{"formula": "tetragonal Sr2ZrTiO6", "sg": "#123", "xc": "DFT (r2SCAN)", "remark": "doubtful: it includes the strain energy of another functional's geometry", "formation energy from the elements [eV/atom]": -3.52}
{"formula": "RbNa5S6", "sg": "Amm2", "case": "+3% biaxial strain in the (010) plane", "xc": "DFT (LDA)", "a [Å]": 5.374, "b-axis lattice constant [Å]": 12.99, "length of lattice vector c [Å]": 8.049, "mass density [g/cm³]": 2.322, "mean NN distance [Å]": 2.498, "shortest S–neighbor distance in the first coordination shell [Å]": 2.119}